Simulation summary

| formula | symmetry | method | colour CIELAB (L*) | colour CIELAB (a*) | colour CIELAB (b*) | colour CIELAB (C*) |
|---|---|---|---|---|---|---|
| DyPdGa2 | Cmcm | DFT (r2SCAN) | 77 | -1 | 4 | 4 |
| Y8AsP3S4 | R-3m | DFT (r2SCAN) | 43 | -11 | -21 | 23 |
| Y₂PSe | I4₁/amd | DFT (r2SCAN) | 46 | -14 | -14 | 20 |
| La₂PdTe | Cmcm | r²SCAN+rVV10 | 65 | -1 | 3 | 4 |
| Nb4GaC2 | R-3m | DFT (r2SCAN) | 80 | -5 | 6 | 7 |
| Ag2PSe4 | Cmcm | DFT (r2SCAN) | 56 | -3 | -8 | 9 |
| Sc8Co2Ru | C2/m | DFT (r2SCAN) | 77 | -1 | -2 | 2 |
| inverse Heusler Mn₂CoSi | F4̄3m | DFT (r2SCAN) | 76 | -3 | -6 | 7 |